1. Cu3Au-type MnPt3, under biaxial strain of -1.6% in the (110) plane: r2SCAN meta-GGA magnetic moment 1.15 μB/atom [measured: unstrained MnPt3 (Cu3Au type, Pm-3m): saturation moment per atom = 1.01 μB (0 K, ordered state)]
2. BeTe [P42/mnm]: DFT (PBEsol) formation energy -0.28 eV/atom
3. cubic Rh2ZnAl [Fm-3m], under uniaxial strain of +2% in the [001] direction: MACE-MPA-0 (machine-learned potential) (remark: without LO-TO splitting) highest zone-center phonon 276 cm-1
4. hexagonal BaPd3Ga2 [P6/mmm]: BEEF-vdW (remark: without LO-TO splitting) highest zone-center phonon 200 cm-1
5. rhombohedral NaBe4As3 [R-3m]: PET-MAD-S 1.6 (machine-learned potential) shear modulus (Hill average) 49.86 GPa, Young's modulus (Hill average) 118.2 GPa, elastic constant C11 162.6 GPa, elastic constant C12 30.81 GPa, elastic constant C13 17.92 GPa, elastic constant C33 115.9 GPa
6. Lu3ScTe3O4 [Amm2]: r2SCAN meta-GGA calculated band gap 0.00 eV
7. BeCa3O4 [I-42m]: MS-PBEl electron effective mass 0.43 m_e
8. orthorhombic V5Ir [Cmmm]: r2SCAN meta-GGA density of states within about 0.2 eV of the Fermi level 0.667 states/eV per atom
9. tetragonal Ba3In2Zn [P4/mmm]: r2SCAN+D4 calculated band gap 0.00 eV
10. tetragonal Nb2CrZn [P4/mmm]: r2SCAN meta-GGA (remark: without LO-TO splitting) highest zone-center phonon 262 cm-1
11. hexagonal Mg2LaHgP3 [P63/mmc], under uniaxial strain of +2.4% in the [11-20] direction: r2SCAN meta-GGA volume 24.4 Å³/atom
12. monoclinic Zn5CdS4Te2 [Cm]: DFT (PBEsol) electron effective mass 0.12 m_e
13. rhombohedral Y2In2GaN5 [R-3m]: MACE-MPA-0 (machine-learned potential) lowest optical phonon at the zone centre (negative if imaginary) 55.08 cm⁻¹
14. tetragonal CsRbCaH4 [I4mm], under +1.5% shear between [100] and [001]: r2SCAN meta-GGA energy relative to the unstrained cell 0.124 meV/atom, shear stress 0.118 GPa
15. MnFeSe2 [P-4m2]: HSE06 hybrid DFT magnetic moment 1.75 μB/atom
16. 1T-PtS2 [P-3m1], under biaxial strain of -3% in the (10-10) plane: HSE06+D3 lowest optical phonon at the zone centre (negative if imaginary) 328.5 cm⁻¹
17. monoclinic Cu2SnSTeSe [P21]: PET-MAD-S 1.6 (machine-learned potential) volume 23.9 Å³/atom
18. HfTiVN3 [P3m1]: MS-PBEl formation energy -1.39 eV/atom
19. trigonal W3TiV2C6 [P3m1]: optPBE-vdW volume 10.1 Å³/atom
20. orthorhombic GaVO4 [Cmcm]: DFT (PBEsol) static dielectric constant 10.8
21. monoclinic Al4N2PSb [Pm], under uniaxial strain of +0.5% in the [001] direction: SevenNet-0 (machine-learned potential) volume 16.5 Å³/atom
22. rhombohedral Hg4Zn3Se2Te5 [R3m], under biaxial strain of +1.6% in the (11-20) plane: PET-OMAD-S (machine-learned potential) volume 30.6 Å³/atom
23. monoclinic ZrPt2S3Se3 [Cm]: HSE06+D3(BJ) calculated smallest direct gap 1.278 eV, hole mass (harmonic mean over directions) 0.523 m_e
24. tetragonal Ti2PtNiGe2 [P-4m2]: PET-OMat-S (machine-learned potential) lowest optical phonon at the zone centre (negative if imaginary) 125.3 cm⁻¹, mean lattice thermal conductivity at 300 K 13.03 W/(m K), lattice thermal conductivity across the c axis at 300 K 14.00 W/(m K), lattice thermal conductivity along the c axis at 300 K 11.07 W/(m K), mean lattice thermal conductivity at 300 K with a single isotope of each element 13.64 W/(m K)